DFT results

Calculations on Ba₂SiTe₄ (P2₁/m) with r2SCAN, harmonic yield a r2SCAN frequency of the lowest optical mode at Γ (negative values denote imaginary frequencies) of -13 cm-1, a frequency of the top phonon branch at Γ at the r2SCAN level, ignoring LO-TO splitting of 361 cm-1, an ω_min at cell-doubling q-points (r2SCAN, negative if imaginary) of -4 cm-1, a wavenumber of the largest imaginary mode at the r²SCAN level (written as negative, 0 if absent) of -13 cm-1 and a phonon cutoff frequency from r2SCAN of 370 cm-1.

With r2SCAN, harmonic, we obtain for Tl₂Ti₄O₉ (C2/m) a r2SCAN frequency of the lowest optical mode at Γ (negative values denote imaginary frequencies) of -10 cm-1, a frequency of the top phonon branch at Γ at the r2SCAN level, ignoring LO-TO splitting of 904 cm-1, an ω_min at cell-doubling q-points (r2SCAN, negative if imaginary) of -16 cm-1, a wavenumber of the largest imaginary mode at the r²SCAN level (written as negative, 0 if absent) of -16 cm-1 and a phonon cutoff frequency from r2SCAN of 921 cm-1.